Computed values

At the AM05 level, Li4Ga2Al2Se3S5 (P1) shows a calculated smallest direct gap of 3.118 eV.

At the PBEsol0 level, Cs4ZnCdSb2H2 (Pm) (+1% uniaxial strain along [001]) shows a calculated smallest direct gap of 2.517 eV.

According to CAM-B3LYP, Mo15Sn2Se19 (R-3c) ((0001) in-plane biaxial strain of -3%) has a calculated smallest direct gap of 2.416 eV, an energy relative to the unstrained cell of 8.432 meV/atom and a mean in-plane stress, positive in tension of -1.973 GPa.

According to r2SCAN, BaScAgSe3 (P21/m) ((001) in-plane biaxial strain of +1.6%) has a calculated smallest direct gap of 1.106 eV.